DFT results

According to r2SCAN on HSE06 geometries, a calcium–zirconium defect pair (Ca<sub>Hf</sub>–Zr<sub>Hf</sub>) in baddeleyite-type hafnia (charge -1, spin 1/2, about C1 symmetry, nucleus: Ca with 7 O at 2.20 to 2.39 Å, part of the defect, 2.36 Å from the atom with the most spin) (remark: this charge is never the stable one) has a C<sub>Q</sub>(⁴³Ca) of -3.83 MHz and a Voronoi atomic spin population ρ of 0.014 electrons.
At the HSE06 level, an aluminum–calcium defect pair (Al<sub>Ga</sub>–Ca<sub>Ga</sub>) in gallium(III) nitride (charge 0, spin 1/2, about C1 symmetry, nucleus: Ca with 4 N at 2.20 to 2.26 Å, part of the defect, 2.26 Å from the atom with the most spin) shows a C<sub>Q</sub>(⁴³Ca) of -3.48 MHz, a η<sub>EFG</sub> of 0.27, a Voronoi atomic spin population ρ of 0.042 electrons, a l = 0 projected spin population in the atom's PAW sphere of 0.003 electrons, a N<sub>p</sub>↑ − N<sub>p</sub>↓ in the atom's PAW sphere of 0.012 electrons and a d contribution to the site's PAW-sphere spin magnetisation of 0.027 electrons.